Calculated properties

Ti₂I₃Br (Pmn2₁, no. 31) by r2SCAN+U+rVV10 -> Ti 3d orbital occupancy per atom 2.7, centre of gravity of the occupied Ti 3d states with respect to the top of the valence band -1.06 eV, I 5p orbital occupancy per atom 5.4, centre of gravity of the occupied I 5p states with respect to the top of the valence band -2.95 eV, Br 4p orbital occupancy per atom 5.5, centre of gravity of the occupied Br 4p states with respect to the top of the valence band -3.78 eV
La₂Pd₆AlB (R3̄m, no. 166) by DFT (r2SCAN) -> modulus of the palladium nuclear quadrupole coupling e²Qq/h 156 MHz, highest-frequency Pd NQR line 42.3 MHz, EFG tensor eigenvalue Vzz for Al -4.39 ×10²¹ V/m², quadrupole asymmetry parameter for aluminum 0.00, modulus of the aluminum nuclear quadrupole coupling e²Qq/h 15.6 MHz, highest-frequency Al NQR line 4.67 MHz
LaIrAl₂ (Cmcm, no. 63) by DFT (r2SCAN) -> ωp 3.72 eV, Fermi velocity vF (rms) 3.95 ×10⁵ m/s, bulk resistivity × electron mean free path 15.6 ×10⁻¹⁶ Ω m², minimum plasma energy ħω_p 3.21 eV, highest plasma frequency ωp in any direction 4.06 eV, resistivity × MFP along the best axis 13.9 ×10⁻¹⁶ Ω m²
Hf3Cu4Ge2 (P-62m) by DFT (r2SCAN) -> NN Cu–Ge separation 2.47 Å, nearest-neighbour Cu–Cu distance 2.50 Å, NN Hf–Cu separation 2.60 Å
RbGaSnF₆ (P3, no. 143) by DFT (r2SCAN) -> Bader volume averaged over Rb sites 25.2 Å^3, Bader volume averaged over Ga sites 6.5 Å^3, Bader volume averaged over Sn sites 22.9 Å^3, Bader volume averaged over F sites 15.3 Å^3
YFe₃Co₂ (P6/mmm, no. 191) by DFT (r2SCAN) -> real part of the dielectric function at 633 nm -1.4, Im(ε) at 633 nm 21
SrMg₂PtSn (I4mm, no. 107) by DFT (r2SCAN) -> calculated VBM–CBM gap 0.00 eV
C₁₃H₁₃FO₄S (P1̄, no. 2) by DFT (r2SCAN) -> bandgap (r2SCAN, SOC not included) 3.54 eV